DFT results

r²SCAN+rVV10 shifted to the HSE06 gap run on C12H12AgN3O5 in No. 2 finished: refractive index n at 34° from [010] (λ = 589 nm) = 1.70, n(589 nm) at 38° from the a axis = 1.82, principal refractive index at 589 nm (axis inclined 12° to c) = 2.02
HSE06 run on Cr3 O9 Sr4 in No. 1 finished: max. abs. magnetic moment per Cr atom (within atomic spheres) = 2.36 Bohr magnetons
r²SCAN run on low carnegieite (NaAlSiO4) finished: shortest Si–O bond length = 1.62 angstrom, shortest Al–O bond length = 1.74 angstrom, shortest Na–O bond length = 2.33 angstrom
r²SCAN+rVV10 run on C2 La4 Se1 in No. 166 finished: Vzz(C) = 0.25 ×10²¹ V/m², (Vxx − Vyy)/Vzz at the C site = 0.00, Vzz(Se) = 3.08 ×10²¹ V/m², (Vxx − Vyy)/Vzz at the Se site = 0.00
r²SCAN+U run on Ag3 Ni4 O12 Y1 in No. 204 finished: E_form = -1.08 eV/atom
r²SCAN run on Hf3 Ni12 Sc1 in No. 123 finished: unscreened intraband plasma energy = 3.07 eV, smallest principal Drude plasma energy ħω_p = 2.98 eV, lowest plasmon frequency = 15.25 eV, solar absorptivity of the opaque material = 42 %, fraction of daylight transmitted by a 10-nm-thick film = 10 %, spectral width of the hyperbolic regime = 0.00 eV
r²SCAN+rVV10 run on Bi1 In2 Y1 in No. 123 finished: average Bader volume per Y atom = 17.7 Å^3, average Bader volume per In atom = 27.2 Å^3, average Bader volume per Bi atom = 33.0 Å^3
r²SCAN run on Li2BeGeSe4 in I-4 finished: mn* parallel to the (001) plane = 0.94 m_e, electron effective mass me* along the c direction = 0.60 m_e
r²SCAN run on RbAg2(CO3)2 in P-1 finished: L* (CIELAB colour) = 28, CIELAB a* = 4, CIELAB b* (+ yellow, − blue) = 0.00, chroma in the CIE L*a*b* colour space = 4
r²SCAN run on Mg23 Th6 in No. 225 finished: Im ε_inter at ħω = 3 eV = 8.0, Im ε_inter at ħω = 5 eV = 3.1
r²SCAN run on Au5 La2 Si3 in No. 72 finished: average Bader volume per La atom = 21.6 Å^3, average Bader volume per Au atom = 23.1 Å^3, average Bader volume per Si atom = 14.9 Å^3
HSE06 run on AgPbInF6 in P42nm finished: calculated Eg (direct) = 5.01 eV, bandgap calculated with spin–orbit coupling (SOC) = 4.58 eV, calculated lowest direct bandgap including spin-orbit interaction = 4.75 eV